Calculated properties

| Compound | Space group | Case | Theory | E_f [eV] |
|---|---|---|---|---|
| La₉In₃O₂ | P-3m1 | neutral O vacancy, 28-atom cell, from the pure elements | GGA-PBEsol | 6.08 |